Computed values

GaAs: GaAs with 2 N and 1 H added, and 2 As and 1 Ga removed, in charge state −2, structure 67b089 by PBEsol -> energy relative to the initial configuration 0.00 eV
Si: the Si(001) surface with 1 B, 1 P and 3 H added, and 1 Si removed, structure 754ccd by r2SCAN -> energy relative to the initial configuration -1.43 eV